Calculations on an O atom (bonded to 1 In and 2 Ga; 1.80 Å from the defect) at an O vacancy holding one H (charge -1; as H on metal; the missing O was bonded to 2 In and 1 Ga; nearest metals Ga at 1.6 Å, In at 2.1 Å, In at 2.7 Å, Ga at 3.5 Å and Ga at 3.6 Å) in a-InGaZnO4 obtained at a quenching rate of 270 K ps⁻¹ with r2SCAN (remark: not checked against measurements; a learned potential made the glass; it may ionize in a larger cell; metals trap two of the electrons, and in HSE06 such forms are almost never as stable as charge +1; without the cell's charged background, about 0.2 eV higher per unit of positive charge; with the core hole its sign may differ) yield an initial-state O 1s core-level binding energy shift relative to the O average in the defect-free film of -0.17 eV and an initial-state oxygen 1s core-electron binding energy minus that of the same atom without the defect of -0.26 eV. Calculations on tetragonal pentavanadium trisilicide with RPBE//rev-vdW-DF2 yield a ΔfH at T = 298 K within the harmonic approximation of -0.570 eV atom⁻¹. Calculations on Si diffusing by the vacancy mechanism in zirconium (Zr) in P63/mmc (Zr-site substitutional–vacancy pair, vacancy also on the Zr site) with r2SCAN yield a local magnetic moment on Si in the transition state of 0.0 Bohr magnetons, a relaxation volume at the saddle point of -18.2 Å³ and a nearest silicon-zirconium distance at the transition state of 2.75 Å. With rev-vdW-DF2, we obtain for the reaction Ni(tmeda)* → Ni* + tmeda* on Al/Ni-terminated NiAl(110) (tmeda: tetramethylethylenediamine) (remark: this method missed its lab check; DFT didn't follow the whole path) an activation energy (Ea) relative to the adsorbed reactant state of 0.96 eV. With RPBE + defect scattering theory, we obtain for Si_Ir in iridium (Ir) in Fm-3m a dilute-limit defect resistivity per at.% of 4.00 μΩ cm per at.%. With harmonic transition-state theory on optB88-vdW//rev-vdW-DF2, we obtain for the reaction AlF2I* → AlF2* + I* on Al/Ir-terminated IrAl(110) (remark: the same calculation in rev-vdW-DF2 missed its lab check on barriers; DFT didn't follow the whole path) a 300 °C reverse rate constant per site at unit coverages, log10(k/s⁻¹) of 9.0 and a log₁₀ of the surface reaction probability per collision from the gas phase at 300 °C of 0.0. With unimolecular rate theory on PBE0-D3(BJ), we obtain for gaseous IrF5 (p = 10 Pa, p(N2) = 100 Pa) (remark: the same calculation in ωB97M-V missed its lab check on main-group rates) a log10 of an upper bound on the total one-step unimolecular decomposition rate in s⁻¹ at 100 °C of -8.5, a log10 of an upper bound on the total one-step unimolecular decomposition rate in s⁻¹ at 200 °C of -3.7, a log10 of an upper bound on the total one-step unimolecular decomposition rate in s⁻¹ at 300 °C of -0.8, a log10 of an upper bound on the total one-step unimolecular decomposition rate in s⁻¹ at 400 °C of 1.0 and a temperature at which the maximum estimate of the total one-step unimolecular dissociation rate reaches 0.01 s⁻¹ of 255 °C. Calculations on an isolated pair of neutral Sb and I atoms (lowest electronic state found, relative to the separate atoms) with scalar-relativistic Hartree-Fock (remark: not checked against measurements) yield an E_int at R = 0.8 Å of 794.0 eV, an E_int at R = 0.9 Å of 508.0 eV, an E_int at R = 1 Å of 325.0 eV, an E_int at R = 1.1 Å of 211.9 eV, an E_int at R = 1.2 Å of 141.6 eV and an E_int at R = 1.3 Å of 96.72 eV. Calculations on the dissociation of gaseous Ir(CO)(PH3) into Ir(CO) and PH3 with ωB97M-V//ωB97X-D3(BJ) (remark: not checked against measurements) yield a BDE at 0 K of 1.77 eV. Calculations on Pt2Al3 in P-3m1 (no deviation from stoichiometry) with RPBE + transition-state theory with r2SCAN vibrations (remark: the same calculation in r2SCAN missed its lab check on diffusion in compounds; a lower path may exist) yield an Ea(Df.u., ∥ c, 300 °C) for net transport of whole formula units, non-tracer of 4.16 eV, a lg(D∥c/(cm²/s)) for net, non-tracer transport of complete formula units, T = 100 °C of -55.3, a lg(D∥c/(cm²/s)) for net, non-tracer transport of complete formula units, T = 300 °C of -35.7 and a lg(D∥c/(cm²/s)) for net, non-tracer transport of complete formula units, T = 400 °C of -30.2. Calculations on a freestanding 0.63-nm-thick (110)-oriented thin film of rhodium aluminide (RhAl) in Pm-3m (3 atomic layers thick, top surface covered by an ordered fluorine overlayer at 8 atoms nm⁻²) with r2SCAN yield a relaxed interlayer spacing d_1,2 (layers numbered from the top) of 2.085 Å and a relaxed interlayer spacing d_2,3 (layers numbered from the top) of 2.066 Å. With ωB97X-D3(BJ), we obtain for gaseous SiMe3(nBu) (name: butyltrimethylsilane) an energy of zero-point vibrations of 6.387 eV. With scalar-relativistic ωB97M-V, we obtain for an isolated Ar⁰–W⁰ atom pair (energies in the center-of-mass system, collision at zero impact parameter, lowest state found) (remark: not checked against measurements) a minimum interatomic separation R_min in a collision at 300 eV of 0.837 Å, a minimum interatomic separation R_min in a collision at 1000 eV of 0.598 Å and a minimum interatomic separation R_min in a collision at 3000 eV of 0.424 Å. With r2SCAN+rVV10//rev-vdW-DF2, we obtain for the decomposition of adsorbed Mo(HF)NF3 to adsorbed MoNF3 and HF over the Mo/N-terminated (001) surface of β-Mo2N (remark: this method puts whole depositions too far uphill) a reaction energy for separately adsorbed reactants and products of -0.05 eV. Calculations on the aqueous equilibrium [Zn(H2O)6]²⁺ + CH4N2O ⇌ [Zn(CH4N2O)(H2O)5]²⁺ + H2O (ligand, in any protonation state: urea) with PBE0-D3(BJ)/SMD//B3LYP-D4 with 12 explicit outer waters (remark: the same calculation in ωB97M-V/SMD missed its lab check; the method's mean absolute error on like measurements is 2.2 log units) yield a lg K for complex formation at 25 °C of 0.7. Calculations on gaseous AlMe2(NCMe) (name: (acetonitrile)dimethylaluminium) with ωB97M-V//ωB97X-D3(BJ) (remark: not checked against measurements) yield an adiabatic IE of 4.97 eV.